First-principles data

We ran r²SCAN+SOC on B2 MnZn and found that its total magnetic moment per atom is 1.88 μB per atom.

We ran r²SCAN+rVV10 on L12 InNi3 and found that its total magnetic moment per atom is 0.23 μB per atom.

We ran PBEsol+SOC on CuRuAlCo in I4/mmm and found that its total magnetic moment per atom is 0.43 μB per atom.

When PdPtNd2P2 in P-6m2 (at the lattice parameters of La2PtPdP2) is calculated with r2SCAN, the total magnetic moment per atom is 1.12 μB per atom.

We ran r2SCAN on FePdOTe in P4/nmm (uniaxial [110] strain of -1.5%, laterally clamped) (remark: doubtful: it relaxed to a cell whose proportions differ from the given one's by over 8%) and found that its total magnetic moment per atom is 1.08 μB per atom.

When RuOF in P3m1 is calculated with r²SCAN-L, the total magnetic moment per atom is 0.33 μB per atom.

We ran HSE12s on Fe4CoNi in P2/m and found that its total magnetic moment per atom is 2.74 μB per atom.

When Mn2CaAs2 in P-3m1 ((0001) in-plane biaxial strain of +3%) is calculated with HSE06 (remark: not the ground state), the total magnetic moment per atom is 2.00 μB per atom.

We ran HSE06 on CoNi2 in I4/mmm (+1% biaxial strain in the (001) plane) and found that its total magnetic moment per atom is 1.14 μB per atom.

When Sn2GaMn6Si3 in Cmmm is calculated with LDA, the total magnetic moment per atom is 0.67 μB per atom.

We ran r2SCAN on Ca3Fe2PbO9 in P-3m1 and found that its total magnetic moment per atom is 0.40 μB per atom.

We ran r²SCAN+D3(BJ) on RhNaF6 in R-3 ((0001) in-plane biaxial strain of -2.4%) and found that its total magnetic moment per atom is 0.25 μB per atom.

We ran PBEsol on Zn2Pt2LaEu in P-3m1 and found that its total magnetic moment per atom is 1.16 μB per atom.

When Ba3VSe5 in I4/mcm is calculated with EV93, the total magnetic moment per atom is 0.11 μB per atom.

We ran r2SCAN on Ni4PtFe in P2/m and found that its total magnetic moment per atom is 1.10 μB per atom.

When V4IBr7 in P3m1 is calculated with BEEF-vdW (remark: not the ground state), the total magnetic moment per atom is 1.00 μB per atom.